First-principles data

Task: estimate the SevenNet-l3i5 (machine-learned potential) result for a neutral Y vacancy in Y3Mn3S8 in R-3m (28-atom cell, from the pure elements) (remark: not the ground state).
Answer: E_f 7.65 eV

Q: What does r2SCAN+D3(BJ)-ATM give for a neutral Nb vacancy (site 1 of 3) in ordered Ta0.375Nb0.625P in P1 (32-atom cell, from the pure elements) (remark: doubtful: it includes the strain energy of another functional's geometry)?
A: The E_f is 4.98 eV.

Q: What does HSE06 give for a neutral K self-interstitial in KGeF3 in P21/m (30-atom cell, from the pure elements) (remark: doubtful: it includes the strain energy of another functional's geometry)?
A: The E_f is 1.00 eV.

Q: What does HSE06 give for a neutral Co interstitial in SrCo2GeP in I4mm (25-atom cell, from the pure elements) (remark: doubtful: it includes the strain energy of another functional's geometry)?
A: The E_f is 1.82 eV.

Q: What does MACE-MPA-0 (machine-learned potential) give for a neutral Cd vacancy (site 6 of 6) in Cd3STe2 in P3m1 (48-atom cell, from the pure elements)?
A: The E_f is 1.71 eV.

Q: What does BEEF-vdW give for a neutral Sr vacancy (3-fold site) in Sr5BiAs2 in I4/mcm (32-atom cell, from the pure elements) (remark: doubtful: it includes the strain energy of another functional's geometry)?
A: The E_f is 1.52 eV.

Q: What does r²SCAN give for a neutral Pt antisite on the Fe site (next to 6 Ni, 4 Pd and 2 Pt) in Fe3PtPd3Ni5 in Pm (24-atom cell, from the pure elements)?
A: The E_f is 0.53 eV.

Task: estimate the PET-MAD-S 1.6 (machine-learned potential) result for a neutral Ca vacancy in CaPdAu in C2/m (36-atom cell, from the pure elements).
Answer: E_f 1.41 eV

Q: What does PBEsol give for a neutral H interstitial in Nb2RuSi2 in C2/m (30-atom cell, from the pure elements)?
A: The E_f is -0.59 eV.

Task: estimate the r2SCAN+D3(BJ) result for a neutral Ca self-interstitial in CaAg2SnS4 in I-42m (32-atom cell, from the pure elements).
Answer: E_f -2.39 eV

Q: What does PBEsol give for a neutral Ta vacancy in TiTaCo2Al4 in Pmm2 (32-atom cell, from the pure elements)?
A: The E_f is 1.28 eV.

Q: What does PET-OMat-S (machine-learned potential) give for a neutral Se vacancy (next to 3 Cd and 3 Sn) in CdSn3Se4 in R-3m (32-atom cell, from the pure elements)?
A: The E_f is 1.93 eV.

Q: What does HSE06 give for a neutral Ga antisite on the Ag site in BaMg2AgGa in I4mm (25-atom cell, from the pure elements) (remark: doubtful: it includes the strain energy of another functional's geometry)?
A: The E_f is -0.51 eV.

Q: What does SevenNet-l3i5 (machine-learned potential) give for a neutral Ru vacancy in RuGaF6 in R-3 (32-atom cell, from the pure elements)?
A: The E_f is 2.65 eV.

Task: estimate the TM result for a neutral Nb antisite on the Sc site in Sc6NbO12 in R-3 (38-atom cell, from the pure elements) (remark: doubtful: it includes the strain energy of another functional's geometry).
Answer: E_f -2.78 eV

Task: estimate the HSE06 result for neutral He in an interstitial position in potassium indium tungstate (KInW2O8) in P-3m1 (36-atom cell, from the pure elements).
Answer: E_f 0.09 eV

Q: What does MACE-MPA-0 (machine-learned potential) give for a neutral B interstitial in Zr5RhZn4 in P4/mmm (40-atom cell, from the pure elements)?
A: The E_f is 0.57 eV.

Task: estimate the HSE06 result for a neutral Ti self-interstitial in Zr3Ti2Pt3 in P63/mcm (32-atom cell, from the pure elements) (remark: doubtful: it includes the strain energy of another functional's geometry).
Answer: E_f 2.95 eV

Task: estimate the SevenNet-0 (machine-learned potential) result for a neutral Ba vacancy (next to 4 H) in Ba8Sb4OH2 in I4/mmm (30-atom cell, from the pure elements).
Answer: E_f 1.75 eV

Q: What does r²SCAN give for neutral Xe in an interstitial position in BaCo2Ga9 in P6/mmm (24-atom cell, from the pure elements)?
A: The E_f is 8.43 eV.

Task: estimate the PET-MAD-S 1.6 (machine-learned potential) result for a neutral Sr vacancy in Sr2Pd4Zn3In in P-4m2 (30-atom cell, from the pure elements).
Answer: E_f 3.38 eV

Task: estimate the HSE06 result for a neutral Rh vacancy in Nb2RhAu2 in Immm (35-atom cell, from the pure elements) (remark: doubtful: it includes the strain energy of another functional's geometry).
Answer: E_f 3.99 eV

Task: estimate the r2SCAN+rVV10 result for a neutral Ta antisite on the Hf site (site 2 of 2) in Hf3TaSe8 in P-3m1 (36-atom cell, from the pure elements) (remark: doubtful: it includes the strain energy of another functional's geometry).
Answer: E_f 2.23 eV

Q: What does vdW-DF2 give for a neutral Sc antisite on the Hf site (site 2 of 2) in Sc2Hf3NbN6 in C2/m (36-atom cell, from the pure elements) (remark: doubtful: it includes the strain energy of another functional's geometry)?
A: The E_f is -0.95 eV.